Simulation summary

When rhombohedral manganese germanide Mn$_{3}$Ge$_{2}$ (R$\bar{3}$m) is calculated with r²SCAN (remark: doubtful), the wavenumber of the lowest-lying optical phonon at the Brillouin zone centre (negative if imaginary) is 91.69 cm^-1.

We ran rigid-ion Morse (force field) on monoclinic Mg$_{2}$Sn$_{2}$GeO$_{8}$ (C2/m) and found that its wavenumber of the lowest-lying optical phonon at the Brillouin zone centre (negative if imaginary) is 81.26 cm^-1.

When YZrN2 (R-3m) is calculated with PBEsol, the wavenumber of the lowest-lying optical phonon at the Brillouin zone centre (negative if imaginary) is 161.8 cm^-1.

When tetragonal Ti-Ag compound Ti$_{2}$Ag$_{3}$ (P4/nmm) is calculated with PBEsol, the wavenumber of the lowest-lying optical phonon at the Brillouin zone centre (negative if imaginary) is 66.68 cm^-1.

When Ir3Zn2Ga (Cmmm) is calculated with SevenNet-0 (machine-learned potential), the wavenumber of the lowest-lying optical phonon at the Brillouin zone centre (negative if imaginary) is 47.36 cm^-1.

We ran r²SCAN on Mn2Rh3Sb (P-3m1) and found that its wavenumber of the lowest-lying optical phonon at the Brillouin zone centre (negative if imaginary) is 134.5 cm^-1.

When monoclinic calcium lead bromide Ca$_{2}$PbBr$_{6}$ (C2/m) is calculated with rVV10, the wavenumber of the lowest-lying optical phonon at the Brillouin zone centre (negative if imaginary) is 15.26 cm^-1.

We ran r²SCAN on Ca3Ni7Si2 (R-3m) and found that its wavenumber of the lowest-lying optical phonon at the Brillouin zone centre (negative if imaginary) is 118.3 cm^-1.

We ran PET-OMat-S (machine-learned potential) on rhombohedral zirconium gallium carbide Zr$_{2}$GaC (R3m) and found that its wavenumber of the lowest-lying optical phonon at the Brillouin zone centre (negative if imaginary) is 89.65 cm^-1.

When hexagonal Sc$_{4}$ZnC$_{2}$Bi (P$\bar{6}$m2) is calculated with MACE-MPA-0 (machine-learned potential), the wavenumber of the lowest-lying optical phonon at the Brillouin zone centre (negative if imaginary) is 48.50 cm^-1.

When tetragonal BaAlSiF (P4/nmm) is calculated with PBEsol, the wavenumber of the lowest-lying optical phonon at the Brillouin zone centre (negative if imaginary) is 82.13 cm^-1.

When ZrInSb2 (Amm2) is calculated with MACE-MPA-0 (machine-learned potential), the wavenumber of the lowest-lying optical phonon at the Brillouin zone centre (negative if imaginary) is 67.26 cm^-1.

When La2Pt3NiIn2 (P3m1) is calculated with PBEsol, the wavenumber of the lowest-lying optical phonon at the Brillouin zone centre (negative if imaginary) is 50.93 cm^-1.

We ran SevenNet-l3i5 (machine-learned potential) on Pt2SnBi (P-6m2) and found that its wavenumber of the lowest-lying optical phonon at the Brillouin zone centre (negative if imaginary) is 42.06 cm^-1.

We ran EAM (force field) on tetragonal Fe-Co-Pt-Ni compound Fe$_{4}$Co$_{3}$PtNi$_{2}$ (P4mm) and found that its wavenumber of the lowest-lying optical phonon at the Brillouin zone centre (negative if imaginary) is 74.23 cm^-1.

When monoclinic tantalum tungsten rhenium sulfide TaWReS$_{6}$ (Cm) is calculated with SevenNet-0+D3(BJ) (machine-learned potential), the wavenumber of the lowest-lying optical phonon at the Brillouin zone centre (negative if imaginary) is 51.07 cm^-1.

When orthorhombic ZnSbI (Cmcm) is calculated with rVV10, the wavenumber of the lowest-lying optical phonon at the Brillouin zone centre (negative if imaginary) is 16.13 cm^-1.

We ran PBEsol on tetragonal strontium cobalt ruthenium germanide SrCoRuGe$_{2}$ (I$\bar{4}$m2) and found that its wavenumber of the lowest-lying optical phonon at the Brillouin zone centre (negative if imaginary) is 131.8 cm^-1.

We ran MEAM (force field) on orthorhombic Fe-Pd compound FePd$_{5}$ (Cmmm) and found that its wavenumber of the lowest-lying optical phonon at the Brillouin zone centre (negative if imaginary) is 105.7 cm^-1.

When monoclinic barium calcium silver sulfide Ba$_{2}$CaAg$_{2}$S$_{4}$ (C2/m) is calculated with MACE-MPA-0 (machine-learned potential), the wavenumber of the lowest-lying optical phonon at the Brillouin zone centre (negative if imaginary) is 34.83 cm^-1.

When rhombohedral Bi$_{2}$PoSe$_{2}$ (R3m) is calculated with rVV10, the wavenumber of the lowest-lying optical phonon at the Brillouin zone centre (negative if imaginary) is 35.67 cm^-1.

We ran PBEsol on RuPdGa2 (Fm-3m) and found that its wavenumber of the lowest-lying optical phonon at the Brillouin zone centre (negative if imaginary) is 161.9 cm^-1.

When monoclinic scandium aluminum nitride Sc$_{2}$AlN$_{3}$ (P2$_{1}$/m) is calculated with PET-MAD-S 1.6 (machine-learned potential), the wavenumber of the lowest-lying optical phonon at the Brillouin zone centre (negative if imaginary) is 182.6 cm^-1.

We ran PET-OMAD-S (machine-learned potential) on Zr2NbCN2 (I4/mmm) and found that its wavenumber of the lowest-lying optical phonon at the Brillouin zone centre (negative if imaginary) is 162.8 cm^-1.